Calculations on a free-standing (001) film of 6 cation layers cut from polar orthorhombic (Pca21) HfO2 (polar axis c, 1×2 cell, with 2 × (OH⁻ added on the positive face and H⁺ added on the negative face), doped with 1 Ca for Hf and 1 O vacancy per 52 Å² cell, dopants in the outermost cation layer at the polarization's negative face) with r²SCAN+rVV10 (remark: not checked against measurements) yield a solution energy (taking up rock-salt CaO and giving off monoclinic HfO2) of -0.976 eV per Ca.